Crystal, System, Theory, Remark, Result
"Si-Ge bond oxidation by H2O2 + HCl in water (SiGe, cluster model Si(GeH3)2(OH)-GeH3)", "multi-step oxidation pathway, 3 extra explicit waters, 1 mol L⁻¹ pre-associated etchant", PBE0-D3(BJ)/SMD//B3LYP-D4, this method missed its lab check; a structure keeps a stray imaginary mode; ωB97M-V's barriers for Ge and SiGe are far above those from measured etch rates, ΔG‡ at 25 °C (maximum rise in G from the reactants or any prior minimum) 103.0 kJ mol⁻¹; lg(k/s⁻¹) per bond from Eyring theory at 25 °C and c(preassociated etchant) = 1 mol/L -5.2
aqueous cleavage of the Si-As bond of SiH2(OH)-AsH2 (a cluster model of arsenic-doped silicon) by acid hydrolysis with H3O⁺, "3 added explicit waters, c(etchant) = 1 mol/L, along the associative path", LC-ωPBE-D3(BJ)/SMD//B3LYP-D4, "this method missed its lab check; probably too high, as the hydronium must stay beside the bond", ΔG‡ at 25 °C (maximum rise in G from the reactants or any prior minimum) 76.9 kJ mol⁻¹; log10(k_Eyring/s⁻¹) per bond at 25 °C with 1 mol/L etchant -0.7
Si–Si scission by aqueous N(CH3)4⁺/OH⁻ in SiF3-SiH3 (Si cluster model), "reactants plus 3 explicit H2O, preformed etchant complex conc. 1 M, associative mechanism", LC-ωPBE-D3(BJ)/SMD//B3LYP-D4, this method missed its lab check, ΔG‡ at 25 °C (maximum rise in G from the reactants or any prior minimum) 94.0 kJ mol⁻¹; lg(k/s⁻¹) per bond from Eyring theory at 25 °C and c(preassociated etchant) = 1 mol/L -3.7
wet-chemical oxidation of silicon by an aqueous HF/H2O2 mixture as modeled at the Si-Si bond of the SiH2(OH)-SiH3 cluster, "multi-step oxidation pathway, 3 extra explicit waters, 1 mol L⁻¹ pre-associated etchant", LC-ωPBE-D3(BJ)/SMD//B3LYP-D4, this method missed its lab check, ΔG‡ at 25 °C (maximum rise in G from the reactants or any prior minimum) 117.9 kJ mol⁻¹; lg(k/s⁻¹) per bond from Eyring theory at 25 °C and c(preassociated etchant) = 1 mol/L -7.9
cleavage of the Si-H bond of Si(GeH3)3-H (a cluster model of SiGe) by HF2⁻ with NH4⁺ in aqueous solution, "reactants plus 3 explicit H2O, preformed etchant complex conc. 1 M, associative mechanism", ωB97M-V/SMD//B3LYP-D4, this method missed its lab check, ΔG‡ at 25 °C (maximum rise in G from the reactants or any prior minimum) 88.7 kJ mol⁻¹; lg(k/s⁻¹) per bond from Eyring theory at 25 °C and c(preassociated etchant) = 1 mol/L -2.8
the aqueous cleavage of the Ga-O bond of GaCl2(H2O)-OGa(OH)2(H2O) (a cluster model of Ga2O3) by HCl, "3 further explicit waters, etchant at 1 mol/L, its parts already together, a path on which the metal first binds the new group", ωB97M-V/C-PCM//B3LYP-D4, "this method missed its lab check; the metal has fewer neighbors than in many solids, so may react far more easily than its film; the metal may hold too few waters; ωB97M-V's barriers on metals are below measured ones; forms with a further bridge, which can be much lower, were left out", ΔG‡ at 25 °C (maximum rise in G from the reactants or any prior minimum) 35.6 kJ mol⁻¹; lg(k/s⁻¹) per bond from Eyring theory at 25 °C and c(preassociated etchant) = 1 mol/L 6.5
aqueous cleavage of the Si-O bond of SiF3-OSO2OH (a cluster model of SiO2 in sulfuric acid) by F⁻, "3 additional explicit water molecules, 1 M etchant, associative mechanism, second alternative to the lowest pathway found", r2SCAN-D4/SMD//B3LYP-D4, this method missed its lab check, ΔG‡ at 25 °C (maximum rise in G from the reactants or any prior minimum) 20.5 kJ mol⁻¹
aqueous-phase scission of the silicon–oxygen bond in Si(OH)F2-OSiH3 (a molecular model for SiO2) by the OH⁻ ion, "6 additional explicit H₂O, etchant at 1 mol L⁻¹, alternative pathway (associative) rather than the lowest found", LC-ωPBE-D3(BJ)/SMD//B3LYP-D4, this method missed its lab check, ΔG‡ at 25 °C (maximum rise in G from the reactants or any prior minimum) 64.8 kJ mol⁻¹
"aqueous reaction Si(NH2)2(OH)-NHSiH3 + F⁻ (Si–N cleavage, SiN_x cluster model)", "1 M etchant, no further explicit water, associative path", r2SCAN-D4/SMD//B3LYP-D4, this method missed its lab check; with so few waters the barrier may be far off; ωB97M-V's Si-N barriers are far below those from measured etch rates, ΔG‡ at 25 °C (maximum rise in G from the reactants or any prior minimum) 65.3 kJ mol⁻¹; log10(k_Eyring/s⁻¹) per bond at 25 °C with 1 mol/L etchant 1.3
the aqueous oxidation of the Si-H bond of Si(SiH3)3-H (a cluster model of silicon) by HO2⁻, "4 further explicit waters, etchant at 1 mol/L, multistep oxidation", PBE0-D3(BJ)/SMD//B3LYP-D4, this method missed its lab check, ΔG‡ at 25 °C (maximum rise in G from the reactants or any prior minimum) 81.5 kJ mol⁻¹; log10(k_Eyring/s⁻¹) per bond at 25 °C with 1 mol/L etchant -1.5
aqueous Si–N cleavage of the Si(NH2)F2-NHSiH3 cluster model of SiN_x with water as the reactant and NH3 as the promoter, "3 added explicit waters, c(etchant) = 1 mol/L, along the associative path", r2SCAN-D4/SMD//B3LYP-D4, this method missed its lab check; ωB97M-V's Si-N barriers are far below those from measured etch rates, ΔG‡ at 25 °C (maximum rise in G from the reactants or any prior minimum) 42.1 kJ mol⁻¹; log10(k_Eyring/s⁻¹) per bond at 25 °C with 1 mol/L etchant 5.4
the aqueous cleavage of the Si-B bond of SiF3-BH3⁻ (a cluster model of boron-doped silicon) by F⁻, "3 further explicit waters, etchant at 1 mol/L, associative path", PBE0-D3(BJ)/SMD//B3LYP-D4, this method missed its lab check; continuum solvation is poor at so high a charge, ΔG‡ at 25 °C (maximum rise in G from the reactants or any prior minimum) 134.3 kJ mol⁻¹; log10(k_Eyring/s⁻¹) per bond at 25 °C with 1 mol/L etchant -10.7
"Ge-O bond breaking by acid hydrolysis (H3O⁺, aqueous) in the GeH(SiH3)2-OH cluster model of SiGe", "3 added explicit waters, c(etchant) = 1 mol/L, along the associative path", ωB97M-V/SMD//B3LYP-D4, this method missed its lab check, "ΔG‡ at 25 °C (maximum rise in G from the reactants or any prior minimum) 23.1 kJ mol⁻¹; log10(k_Eyring/s⁻¹) per bond at 25 °C with 1 mol/L etchant 8.8; log k2 (Eyring, per bond, k2 in M⁻¹ s⁻¹, 25 °C, infinite dilution) 8.8"
the aqueous cleavage of the Si-N bond of Si(OSiH3)2(NH2)-NHSiH3 (a cluster model of silicon oxynitride) by H3PO4 with H3O⁺, "3 further explicit waters, etchant at 1 mol/L, its parts already together, associative path", ωB97M-V/C-PCM//B3LYP-D4, "this method missed its lab check; probably overstates the barrier, as another protonated group would leave first; ωB97M-V's Si-N barriers are far below those from measured etch rates", ΔG‡ at 25 °C (maximum rise in G from the reactants or any prior minimum) 21.1 kJ mol⁻¹; lg(k/s⁻¹) per bond from Eyring theory at 25 °C and c(preassociated etchant) = 1 mol/L 9.1
"hafnium–oxygen bond rupture by H2O2 in water, with the oxygen–oxygen bond preserved, for the Hf(OSiH3)2(OH)–OSiH3 cluster representing hafnium silicate", "3 additional explicit waters, etchant concentration 1 mol/L, via initial coordination of the entering group to the metal", PBE0-D3(BJ)/SMD//B3LYP-D4, "this method missed its lab check; the metal has fewer neighbors than in many solids, so may react far more easily than its film; the metal may hold too few waters; ωB97M-V's barriers on metals are below measured ones; forms with a further bridge, which can be much lower, were left out", ΔG‡ at 25 °C (maximum rise in G from the reactants or any prior minimum) 51.1 kJ mol⁻¹; log10(k_Eyring/s⁻¹) per bond at 25 °C with 1 mol/L etchant 3.8
"bond-breaking attack by aqueous HF, with H3O⁺ present, on the Al–O bond of the Al-silicate model cluster Al(OH)2(H2O)–OSi(OH)3", "3 extra explicit H2O, [preassociated etchant] = 1 M, via initial coordination of the entering group to the metal", LC-ωPBE-D3(BJ)/SMD//B3LYP-D4, "this method missed its lab check; the metal has fewer neighbors than in many solids, so may react far more easily than its film; the metal may hold too few waters; ωB97M-V's barriers on metals are below measured ones; forms with a further bridge, which can be much lower, were left out", ΔG‡ at 25 °C (maximum rise in G from the reactants or any prior minimum) 64.9 kJ mol⁻¹; lg(k/s⁻¹) per bond from Eyring theory at 25 °C and c(preassociated etchant) = 1 mol/L 1.4
aqueous cleavage of the Si-C bond of Si(OH)2F-CH2SiH3 (a cluster model of SiC or SiCO) by F⁻ with NH4⁺, "reactants plus 3 explicit H2O, preformed etchant complex conc. 1 M, associative mechanism", ωB97M-V/SMD//B3LYP-D4, this method missed its lab check, ΔG‡ at 25 °C (maximum rise in G from the reactants or any prior minimum) 148.6 kJ mol⁻¹; lg(k/s⁻¹) per bond from Eyring theory at 25 °C and c(preassociated etchant) = 1 mol/L -13.2
reaction in which Br2 in water oxidizes the aluminum–antimony bond of the AlSb model cluster AlCl2(H2O)-SbH2, "concerted oxidation with 3 additional explicit waters, etchant concentration 1 mol L⁻¹", r2SCAN-D4/SMD//B3LYP-D4, "this method missed its lab check; rough, as its top isn't a saddle; the metal has fewer neighbors than in many solids, so may react far more easily than its film; the metal may hold too few waters; ωB97M-V's barriers on metals are below measured ones", ΔG‡ at 25 °C (maximum rise in G from the reactants or any prior minimum) 22.5 kJ mol⁻¹; log10(k_Eyring/s⁻¹) per bond at 25 °C with 1 mol/L etchant 8.8
"the aqueous cleavage of the Si-Si bond of SiH(OH)-Si on an edge of a ten-atom cage cut from silicon and capped with H, as on a (100) face (a cluster model of silicon) by water (helped by H3PO4)", "3 further explicit waters, etchant at 1 mol/L, an alternative to the lowest path found, direct path with no adduct", LC-ωPBE-D3(BJ)/SMD//B3LYP-D4, this method missed its lab check, ΔG‡ at 25 °C (maximum rise in G from the reactants or any prior minimum) 115.6 kJ mol⁻¹
aqueous oxidation of the Ge-H bond of Ge(SiH3)3-H (a SiGe cluster model) by H2O2 with HF, "3 more explicit waters, c(etchant) = 1 mol/L, etchant preassembled, oxidation in one step", ωB97M-V/SMD//B3LYP-D4, "this method missed its lab check; B3LYP-D4 and ωB97M-V disagree, so the saddle may be misplaced; probably too high, as this functional overestimates saddles with a long O-O bond; ωB97M-V's barriers for Ge and SiGe are far above those from measured etch rates", ΔG‡ at 25 °C (maximum rise in G from the reactants or any prior minimum) 146.5 kJ mol⁻¹; lg(k/s⁻¹) per bond from Eyring theory at 25 °C and c(preassociated etchant) = 1 mol/L -12.9
Si-Si bond oxidation by H2O2 in water (silicon cluster model SiH2(SiH3)-SiH3), "extra explicit H2O: 4, etchant: 1 mol/L, path: alternative to lowest found, mechanism: multistep oxidation", LC-ωPBE-D3(BJ)/SMD//B3LYP-D4, this method missed its lab check; a structure keeps a stray imaginary mode, ΔG‡ at 25 °C (maximum rise in G from the reactants or any prior minimum) 147.7 kJ mol⁻¹
the aqueous cleavage of the Ge-Ge bond of GeH2(GeH3)-GeH3 (a cluster model of germanium) by water, "no further explicit waters, etchant at 1 mol/L, direct path with no adduct", r2SCAN-D4/SMD//B3LYP-D4, this method missed its lab check; ωB97M-V's barriers for Ge and SiGe are far above those from measured etch rates, "ΔG‡ at 25 °C (maximum rise in G from the reactants or any prior minimum) 192.9 kJ mol⁻¹; log₁₀(k_TST/s⁻¹) per bond (pure H₂O, 25 °C) -21.0"
Si–Si bond-breaking reaction in H2O solution between the HF2⁻ anion and the SiH-Si backbond of the H-saturated Si9 single-dimer cluster representing the Si(100) surface, "3 added explicit waters, c(etchant) = 1 mol/L, along the associative path", r2SCAN-D4/SMD//B3LYP-D4, this method missed its lab check, ΔG‡ at 25 °C (maximum rise in G from the reactants or any prior minimum) 106.9 kJ mol⁻¹; log10(k_Eyring/s⁻¹) per bond at 25 °C with 1 mol/L etchant -5.9
aqueous-phase scission of the zirconium–oxygen bond in Zr(OH)F2-OZr(OH)3 (a molecular model for ZrO2) by the HF2⁻ ion, "3 additional explicit waters, etchant concentration 1 mol/L, via initial coordination of the entering group to the metal", ωB97M-V/C-PCM//B3LYP-D4, "this method missed its lab check; the metal has fewer neighbors than in many solids, so may react far more easily than its film; the metal may hold too few waters; ωB97M-V's barriers on metals are below measured ones; forms with a further bridge, which can be much lower, were left out", ΔG‡ at 25 °C (maximum rise in G from the reactants or any prior minimum) 43.1 kJ mol⁻¹; log10(k_Eyring/s⁻¹) per bond at 25 °C with 1 mol/L etchant 5.2